HSE predicts that La3BiTe2 (C2/m) has an average volume per atom of 34.6 A^3/atom.
SevenNet-0 (machine-learned potential) gives Ac2Cd2AsPO2 (Imma) an average volume per atom of 21.9 A^3/atom.
r²SCAN predicts that ordered Zn0.5Cd0.5WSe4 (P2) has an average volume per atom of 22.7 A^3/atom.
r2SCAN+SOC gives Ta4Pt4AlIn3 (P-43m) an average volume per atom of 19.6 A^3/atom.
HSE12s predicts that ordered ScHf0.5Zr1.5Zn3 (I4mm) has an average volume per atom of 18.6 A^3/atom.
r²SCAN predicts that Li2HgBr4 (I-4) has an average volume per atom of 29.2 A^3/atom.
r²SCAN gives ordered Ge0.125Si0.875 (C2/m) an average volume per atom of 21.6 A^3/atom.
r2SCAN+rVV10 gives Ba2PbSrO4 (Cmmm) an average volume per atom of 19.1 A^3/atom.